Calculated properties

| Crystal | System | Functional | Remark | Forward barrier height [eV] | Activation energy for the reverse reaction, Ea,r [eV] | Energy of the final state relative to the initial state [eV] |
|---|---|---|---|---|---|---|
| O3≡Si• dangling bond near the SiO2/Si(001) interface | 3.1 Å into the amorphous SiO2 from interface 1, total charge 0, reaction: Si• + HCl → Si-Cl + H | RPBE | one path at one site in one model; not checked against measurements | 0.39 | 0.50 | -0.11 |